Calculated properties

Task: estimate the HSE06 hybrid DFT result for an interstitial oxygen atom paired with a fluorine substitutional on carbon in 4H-carborundum (most stable geometry for each charge state) (remark: not checked against measurements).
Answer: formation energy change ΔE_form of the defect in charge state 0 for a -1.5% hydrostatic change in cell volume 226 meV, formation energy change ΔE_form of the defect in charge state 0 for a +1.5% hydrostatic change in cell volume -220 meV, formation enthalpy change of the defect in charge state 0 with -2% equibiaxial strain in the (001) plane 576 meV, formation enthalpy change of the defect in charge state 0 with +2% equibiaxial strain in the (001) plane -634 meV, E_form(ε = -1%) − E_form(ε = 0), uniaxial σ ∥ [100], q = 0, lowest-energy orientation 86 meV and E_form(ε = +1%) − E_form(ε = 0), uniaxial σ ∥ [100], q = 0, lowest-energy orientation -142 meV

Q: What does r²SCAN+rVV10//rev-vdW-DF2 give for (CH3)2NNH2 adsorbed on Ni(111) (remark: the same calculation in rev-vdW-DF2 missed its lab check)?
A: The energy of adsorption (negative = exothermic) is -1.64 eV and the formation energy (gas-phase references: CH4, NH3, H2) is 2.11 eV.

Task: estimate the ωB97M(2) with measured sublimation enthalpies and rev-vdW-DF2's formation energy of the solid result for the deposition of MoSi2(s) from Mo(CO)6(g) and 2 SiH2I2(g), releasing 6 CO(g) and 4 HI(g) (remark: the same calculation in ωB97M-V missed its lab check).
Answer: reaction enthalpy ΔH at T = 298 K 3.86 eV

Q: What does r²SCAN+rVV10 give for AlEt3 adsorbed on amorphous Al2O3 with 7.2 OH per nm² (not dissociated, surface concentration 0.90E14 cm-2) (remark: one small patch, and a learned potential made the glass; the surface is metastable, as it has a lower form)?
A: The net Bader charge of the adsorbate is 0.03 e and the E_vac(after adsorption) − E_vac(before adsorption) is 0.59 eV.

Task: estimate the HSE06 on r²SCAN+rVV10 geometries result for the polar Pca2₁ phase of ZrO2 with 6.25 cat.% Ti (on a (001) polar-phase template at -2% epitaxial strain, in its own energetically favored orientation, one Zr30Ti2O64 quasirandom configuration) (remark: not checked against measurements).
Answer: calculated electronic band gap (counting any defect levels) 4.70 eV

Q: What does r2SCAN meta-GGA give for a free-standing (11-20) slab, 0.68 nm thick, of elemental ruthenium (Ru) (space group P6_3/mmc, no. 194) (5-atomic-layer-thick film) (remark: not checked against measurements; magnetic here, unlike the bulk, perhaps spuriously)?
A: The E − E_bulk per atom at 0 K is 0.880 eV atom⁻¹ and the excess energy per unit nominal surface area at 0 K is 3.52 J/m^2.

Task: estimate the transition-state theory on ωB97M-V//r²SCAN+rVV10 result for the reaction Ru(tmm)(CO)3 → Ru(tmm)(CO)2* + CO (Ru(tmm)(CO)3 = tricarbonyl(trimethylenemethane)ruthenium) at a full inhibitor layer of acetylacetone (enol) (bound by Hacac + OH* → C5H7O2* + H2O; 2.0 per nm²) on amorphous TiO2 with 4.1 OH/nm² (10 Pa gas pressure, 1.46 nm² cell) (remark: not checked against measurements; an unconfirmed saddle; one patch of a glass that a learned potential made; with estimated vibrations).
Answer: log10 of the surface reaction rate constant relative to the adsorbed state, k in s⁻¹, T = 250 °C -5.9

Q: What does r2SCAN meta-GGA give for Mn at the fcc Cu Σ27(115)[1-10] symmetric tilt grain boundary (most favorable segregation site, 1 solute per 1.00 nm²)?
A: The shortest Mn-Cu distance from the solute is 2.55 Å, the atoms-in-molecules (AIM) charge of the Mn solute atom is 0.75 e, the Hirshfeld magnetic moment on the Mn solute atom is 4.05 μ_B and the Voronoi cell volume of the Mn solute is 13.1 Å^3.